DFT results

Within RPBE at r2SCAN's lattice, Ag on Zn's site next to N on O's site in wurtzite ZnO in P63mc (charge -1, C3v symmetry, local vibrational mode: the only one, 2-fold degenerate) (remark: its lab check passed, but had no case like this) is found to have an ω_harm of 627 cm^-1.
Within HSE06 at r2SCAN's lattice, S on N's site in wurtzite GaN in P63mc (charge +1, C3v symmetry, local vibrational mode: the 2nd highest of 2, 2-fold degenerate, in a phonon gap) (remark: its lab check passed, but had no case like this) is found to have an ω_harm of 402 cm^-1.
Within GGA-PBEsol, the band of the antisymmetric W-O stretch of O bonded to Ga and W (mixed with the Ga-O stretch of O bonded to Ga and W; one mode per cell) at the reacting site after the step O-H* + O-WF5* → (O)2WF4* + HF (earlier: WF6 binds at O-H and loses F as HF) on a-InGaZnO4 surface at a coverage of 6.9 OH/nm² (1.2 nm² cell) (remark: such values missed their lab check in r2SCAN+rVV10; one small patch, and a learned potential made the glass; the product may have lower forms) is found to have a harmonic vibrational wavenumber ν̃ of 791 cm^-1.
Within rev-vdW-DF2, the band of the antisymmetric Si-O stretch of O bonded to Mg and two Si (mixed with the bend of OH bonded to Si; 2 modes per cell) at the reacting site before the step Mg-O-H* + HfCl4 → Mg-O-HfCl3* + HCl (earlier: MgCp2 binds at O-H and loses Cp as CpH, then H2O replaces the grafted group's Cp with OH, releasing CpH) on α-cristobalite SiO2(101) with 4.9 single silanols per nm² (1.6 nm² cell) (remark: such values missed their lab check in r2SCAN+rVV10; other bonds also changed, which the equation doesn't show) is found to have a harmonic freq. (intensity-weighted avg.) of 955 cm^-1.